| Formula | Symmetry | Case | Method | Remark | Result |
|---|---|---|---|---|---|
| pristine Ru(0001) | - | reaction AcOH → C2H3O2* + H* (by C-H scission; AcOH = acetic acid), in-plane cell area 1.01 nm², pressure of the gas 10 Pa | transition-state theory on r²SCAN+rVV10 | this method missed its lab check on sticking probabilities; assumes that the H is carried off | log10 of the net rate per site in s⁻¹ at 150 °C, for this reaction in the absence of competing ones 4.5; log10 of the net rate per site in s⁻¹ at 250 °C, for this reaction in the absence of competing ones 4.5; log10 of the net rate per site in s⁻¹ at 350 °C, for this reaction in the absence of competing ones 4.4; log10 of the net rate per site in s⁻¹ at 450 °C, for this reaction in the absence of competing ones 4.2 |
| CCCC(a) → CCC(a) + C(a) on the Si-terminated (111) face of the C54 polymorph of TiSi₂ | - | - | harmonic transition-state theory on rev-vdW-DF2 | this method missed its lab check on barriers; the surface itself rearranges | log10(kf/s⁻¹) at 200 °C 1.2; log10(kf/s⁻¹) at 300 °C 3.3; log10(kf/s⁻¹) at 400 °C 4.8; base-10 logarithm of the per-site reverse rate constant in s⁻¹ at 300 °C and unit coverages -1.4 |
| bare Rh(111) surface | - | F atom (in F5Mo; bonded to Mo, and to Rh of the surface; F-Mo 2.04 Å, F-surface Rh 2.23 Å; one of 2 alike) of the adsorbed product of the step MoF6 → MoF5* + F*, adsorption density 1.01 nm⁻² | r²SCAN ΔSCF on r²SCAN+rVV10 geometries | its lab check passed, but had no case like this; the product may have lower forms | EB(F 1s) (EF = 0, calibrated to one experimental line) 683.18 eV |
| gaseous Ge(O)Me | - | name: methyloxogermanium | binary-encounter-Bethe (BEB) theory on Hartree-Fock orbitals with an ωB97M-V threshold | not checked against measurements; its ionization threshold is unsure | maximum of the total ionization cross section σ_ion(E) for electron collisions 7.40 Å²; energy of the electron-impact ionisation cross-section maximum 72 eV |
| pristine AlN(112̄0) | - | neutral Si atom on Al's site, lateral cell size 1.07 nm² | r²SCAN+rVV10 | this method missed its lab check; the reference has a trapped carrier, so it depends on that one's depth | segregation energy from the fifth atomic layer to the top atomic layer (negative if favourable) -1.54 eV; segregation energy from the fifth atomic layer to the second atomic layer (negative if favourable) -0.81 eV; segregation energy from the fifth atomic layer to the third atomic layer (negative if favourable) -0.48 eV |
| low-cristobalite SiO₂(101) carrying 4.9 single silanol (≡Si–OH) sites per nm² | - | etch step (*O)3Hf(OH) + HCl(g) → (*O)3HfCl + H2O(g) (HCl replacing OH; Hf in place of the reacting Si atom), 1.63 nm² slab model | HSE06-D3(BJ)//r²SCAN+rVV10 | r2SCAN+rVV10 missed its lab check on barriers; a higher saddle may lie on the way; the saddle covers only a later part of the step; the saddle covers only part of the step | Ea,rev (from adsorbed products) 0.11 eV |
| 4-layer stack of MoSi2N4 in AbBcBbA BcCaCcB AbBcBbA BcCaCcB stacking | - | stacking written from the bottom layer up, anion sites capitalized | r²SCAN+rVV10 | - | van der Waals gap between the facing atomic planes of layers 1 and 2 from the bottom 2.991 Å; van der Waals gap between the facing atomic planes of layers 2 and 3 from the bottom 2.988 Å; van der Waals gap between the facing atomic planes of layers 3 and 4 from the bottom 2.991 Å |
| hexagonal MoTe₂ | - | point defect P_Te | r²SCAN+rVV10 with HSE06 band edges | this method missed its lab check | (0/1-) acceptor level above the valence band 0.27 eV; (0/1-) acceptor level below the conduction band 0.92 eV |
| Si(111) terminated with 1 ML H (one per top Si atom) and carrying an extra 1.7 H/nm² | - | A = 1.15 nm² per surface cell | r²SCAN+rVV10 | a rebuilt layer, which a real surface needn't reach; from a provisional projection | mean H-Si ICOHP for added H bonded to 1 Si -6.06 eV; avg. H-Si bond order from ICOBI, added H on 1 Si 0.90 |
| (001)-oriented polar orthorhombic Hf₀.₅Zr₀.₅O₂ film (space group Pca2_1) between two short-circuited CoAl(110) electrodes | - | single-domain ordered-alloy film of 8 cation layers, abrupt interfaces, CsCl-type CoAl coherently strained to the film, cubic fluorite as the polarization reference | r²SCAN+rVV10 | this method missed its lab check; the electrode is strained by up to 6.9%; sensitive to spin; includes any change in the interface's bonding | change in electron Schottky barrier height on polarization reversal (P away from minus toward the electrode) -0.85 eV; change in electron barrier height on polarisation reversal (away from the electrode minus towards it, rescaled to a thick film) -0.69 eV; λ_eff -0.056 Å |
| a free-standing (001) film of 6 cation layers cut from polar orthorhombic (Pca21) Hf0.5Zr0.5O2 | - | polar axis c, Hf and Zr in alternate planes, 1×2 cell, with 1 × (O²⁻ added on the positive face and O²⁻ taken off on the negative face) per 53 Å² cell | r²SCAN+rVV10 | not checked against measurements; it may have no barrier to the lower form; only metastable | percent change in the distance between cation planes 1 and 2 with respect to the bulk (counting from the positively polarized surface) 1.2 %; percent change in the distance between cation planes 2 and 3 with respect to the bulk (counting from the positively polarized surface) -1.3 %; percent change in the distance between cation planes 3 and 4 with respect to the bulk (counting from the positively polarized surface) -1.1 %; percent change in the distance between cation planes 4 and 5 with respect to the bulk (counting from the positively polarized surface) 0.4 %; percent change in the distance between cation planes 5 and 6 with respect to the bulk (counting from the positively polarized surface) 7.1 % |
| pristine Mo(110) | - | reaction Ru(C6H6)(chd) → C12H13Ru* + H* (by C-H scission; Ru(C6H6)(chd) = (benzene)(1,3-cyclohexadiene)ruthenium), slab cell with a surface area of 1.12 nm² | optB88-vdW//r²SCAN+rVV10 | not checked against measurements | ΔE, separated reactants → adsorbed products, annealed surface -4.45 eV |
| calcium- and titanium-codoped wurtzite Al₀.₆₇Sc₀.₃₃N, with 4.17% and 4.17% of cation sites occupied, respectively | - | unstressed single-domain crystal, disorder represented by a single Al₂₈Sc₁₆Ti₂Ca₂N₄₈ quasirandom cell | HSE06 | the same calculation in r2SCAN+rVV10 missed its lab check | piezoelectric strain constant d33 26.6 pm/V; piezoelectric strain constant d31 -9.5 pm/V; piezoelectric strain constant d15 -2.4 pm/V; effective d33,f of a film clamped by its substrate, along c 13.44 pm/V |
| layer of adsorbed CN on aluminum-terminated Al₃Ti (110) | - | lateral cell area: 1.4 nm² | RPBE//rev-vdW-DF2 | not checked against measurements; the surface itself rearranges; lies above a mixture of thinner and denser layers in rev-vdW-DF2 | mean formation energy per adsorbate at 5.7 per nm², referenced to CH₄(g), NH₃(g) and H₂(g) 2.69 eV |
| amorphous multicomponent oxide with In, Ga and Zn cations in a mole ratio of 4:1:1 | - | O atom (bonded to 2 Ga and 1 Zn; 2.64 Å from the defect) at an O vacancy holding one H (charge +1; as H on metal; the missing O was bonded to 2 In and 2 Ga; nearest metals Ga at 1.8 Å, Ga at 2.0 Å, In at 2.3 Å, In at 2.4 Å and Ga at 3.4 Å) | HSE06 on r²SCAN geometries | such values missed their lab check; a learned potential made the glass | ¹⁷O QCC (C_Q) 4.18 MHz |
| amorphous oxide of In and Zn in the atomic ratio 1:1 | - | O atom (bonded to 3 In; 2.49 Å from the defect) at interstitial H (charge +1; as a hydroxyl; nearest metals Zn at 2.5 Å, Zn at 2.5 Å, In at 2.8 Å, In at 2.9 Å and In at 3.1 Å) | LAK on r²SCAN geometries | such values missed their lab check; a learned potential made the glass | ¹⁷O QCC (C_Q) 4.67 MHz |
| an adlayer of atomic Al on Al-terminated Al3Ta(110) | - | 1.4 nm² cell | RPBE//rev-vdW-DF2 | not checked against measurements | average formation energy per adsorbate at a coverage of 0.7 nm⁻², relative to bulk Al 0.25 eV; average formation energy per adsorbate at a coverage of 17.2 nm⁻², relative to bulk Al -0.01 eV |
| LaRuSi | P4/nmm, No. 129 | r2SCAN-relaxed structure | HSE06 + Boltzmann transport with a constant mean free path | not checked against measurements | three-axis average of the transverse orbital MR at a field-mean free path product of 100 T nm 0.62 %; three-axis average of the transverse orbital MR at a field-mean free path product of 1000 T nm 25 %; three-axis-averaged longitudinal orbital magnetoresistance at Bλ = 100 T·nm 0.41 %; three-axis-averaged longitudinal orbital magnetoresistance at Bλ = 1000 T·nm 13 % |
| H₂O on the Si-terminated tetragonal MoSi₂(112) surface at an initial O coverage of 12.1 atoms/nm² | - | lateral cell area: 1.24 nm² | rev-vdW-DF2 | the surface itself rearranges; the layer has a lower arrangement that the search missed; may include a further rebuilding of the surface | d_min(O–Si), adsorbate O to surface Si 1.87 Å; largest O-H bond length inside the adsorbate 1.02 Å |
| formation of SiCl(OH)₃ and SiH₄ from HCl and Si(OH)₃(SiH₃) in aqueous solution | - | un-ionized molecules at 1 M in pure water, without explicit solvation | r²SCAN-D4/SMD//B3LYP-D4 | checked against only a few measurements | reaction free energy at 25 °C -115.1 kJ/mol |
| HfSi₂ | Cmcm, No. 63 | vacancy-mediated Si self-diffusion jump, 2.39 Å hop between symmetry-equivalent Si sites (Wyckoff 4c, shortest bond Si–Si 2.39 Å), jump vector (0, -0.11, -0.5) in fractional coordinates | PBEsol + a wind-force scattering model | the same calculation in r2SCAN missed its lab check; the calculated sign isn't robust; its sign is often wrong in transition metals | electromigration wind-force coefficient K, Z*_wind × ρ, with j parallel to the jump vector (negative = force in the direction of electron flow) -23 uOhm cm |
| single Ag atom on freestanding 1T-TiS₂ monolayer with two S vacancies at nearest sites on opposite faces | - | - | HSE06+rVV10 on r²SCAN+rVV10 geometries | the same calculation in r2SCAN+rVV10 missed its lab check; the empty opening is metastable | binding strength at the deepest site, measured from the isolated atom (positive if bound) 2.31 eV; transition-state energy relative to the isolated atom, for passage through the sheet -1.10 eV; lowest-energy-site energy with respect to an adatom on the pristine monolayer -0.43 eV; ETS for penetration vs. adatom on the pristine sheet 0.77 eV |
| amorphous multicomponent oxide with In, Ga and Zn cations in a mole ratio of 2:1:2 | - | O atom (bonded to 3 In at 2.07 to 2.16 Å), pristine structure from quench run 2 | r²SCAN with semicore states | such values missed their lab check; a learned potential made the glass | ¹⁷O QCC (C_Q) 4.91 MHz |
| LaF3(0001) | - | reaction LaBr* + 2 F* → La vacancy + LaF2Br(g) at a top La atom (originally bonded to 9 F), 1.33 nm² cell | r²SCAN+rVV10 | not checked against measurements | energy change on desorption of the etch product 6.45 eV |
| monoclinic HfO2 | P21/c | Ti on Hf's site next to interstitial O, charge 0, on the O site with 3 Hf at 2.04 to 2.14 Å, atom: Ti with 7 O at 1.89 to 2.38 Å, part of the defect | r2SCAN | - | ground-state partial charge on titanium from Bader analysis 2.31 e |
| InGaZnO₄ (amorphous, low density, 4.75 g/cm³) | - | nearest metal to an H on metal at an O vacancy holding one H (charge +1) | r2SCAN | such values missed their lab check; a learned potential made the glass; some sites include a lasting rearrangement of the glass | mean absolute ⁷¹Ga quadrupolar coupling constant C_Q over 12 sites where that atom is Ga 16.6 MHz; smallest absolute ⁷¹Ga NQCC (C_Q) across 12 sites where that atom is Ga 8.2 MHz; max abs(C_Q) of ⁷¹Ga for 12 sites with Ga as that atom 22.1 MHz; 1σ spread in the absolute ⁷¹Ga quadrupole coupling constant C_Q across 12 sites where the atom is Ga 4.2 MHz |
| atomic I adlayer on Co/Si-terminated CoSi(100) | - | lateral cell area: 1.17 nm² | rev-vdW-DF2 | at best metastable in rev-vdW-DF2 | φ (coverage 7.7 nm⁻²) 5.07 eV; average Bader charge per adsorbate at a coverage of 7.7 nm⁻² -0.21 e |
| single Re atom on freestanding 1H-MoS₂ monolayer with two adjacent S vacancies in the top S layer | - | - | rev-vdW-DF2 on r²SCAN+rVV10 geometries | the same calculation in r2SCAN+rVV10 missed its lab check; a lower state that displaces an atom of the sheet isn't counted | lowest-energy-site energy with respect to an adatom on the pristine monolayer -3.35 eV |
| free pair of neutral phosphorus and silver atoms | - | zero of energy at infinitely separated atoms, lowest electronic state obtained | scalar-relativistic Hartree-Fock | not checked against measurements | two-body interaction energy at 1.2 Å separation 43.35 eV; two-body interaction energy at 1.3 Å separation 28.43 eV; two-body interaction energy at 1.4 Å separation 18.86 eV; two-body interaction energy at 1.5 Å separation 12.54 eV; two-body interaction energy at 1.6 Å separation 8.272 eV; two-body interaction energy at 1.8 Å separation 3.338 eV |
| reaction Si3H8* → SiH3SiHSiH3* + H* on Si-terminated CoSi2(111) precovered with 6.3 CH2CHCH2 per nm² | - | lateral cell area: 1.12 nm² | rev-vdW-DF2 | this method missed its lab check on clean surfaces' barriers; the surface itself rearranges; an adsorbed state may be short-lived; the search may have missed a lower arrangement of the layer; the barrier may be too low, as DFT didn't follow the whole path | activation energy of the reverse reaction from the separately adsorbed products 0.94 eV |
| α-Al₂O₃ | - | point defect Rh_Al, most favourable atomic arrangement for each defect charge | HSE06 | not checked against measurements | relaxation volume (charge state +1, electron reservoir at the VBM) 5.2 Å^3; relaxation volume (charge state +1, electron reservoir at the CBM) 13.4 Å^3 |
| gas-phase reaction Hf(CH3)2Cp2 + C6H5OH → Hf(OC6H5)(CH3)Cp2 + CH4 | - | second reactant: a molecular model of a phenolic hydroxyl; surface modeled: an oxidised carbon mask, or a resist | ωB97X-D3(BJ) | - | molar reaction entropy ΔrS at T = 298 K and p = 1 bar -45.2 J/(mol K); reaction zero-point energy change ΔE_ZPE -0.2 kJ/mol |